MS-B86bl gives a (001) film of SnTiZr (film thickness ~8 Å, plane indexed on the ordered lattice, Ga replacing the outermost Sn atoms) a vacuum work function of 3.2 eV.